DFT results

Q: What does rVV10 give for C2H8MgN2O4S2 (P21/c, monoclinic) (at 8 gigapascals)?
A: The electron band mass is 1.14 m_0.

Q: What does N12 give for AgCuIn2S4 (I-42m, tetragonal)?
A: The electron band mass is 0.09 m_0.

Task: estimate the hybrid DFT (HSE06) result for Sc2InAgSe4 (P2/m, monoclinic) (remark: doubtful: the gap is so narrow that the bands may be inverted).
Answer: electron band mass 0.63 m_0

Task: estimate the DFT (r2SCAN) result for BaBi2O4 (Fd-3m, cubic).
Answer: electron band mass 0.42 m_0

Task: estimate the hybrid DFT (HSE06) result for LiNbO2 (lithium niobite) (P63/mmc, hexagonal).
Answer: electron band mass 1.67 m_0

Task: estimate the PBEsol+D3(BJ) result for TeAsI (P21/m, monoclinic) (+1.2% (100) biaxial strain).
Answer: electron band mass 0.22 m_0

Task: estimate the DFT (LDA) result for MgBi2Te4 (R-3m, rhombohedral).
Answer: electron band mass 0.12 m_0

Q: What does DFT (r2SCAN) give for Rb3TaSe4 (I-43m)?
A: The electron band mass is 0.93 m_0.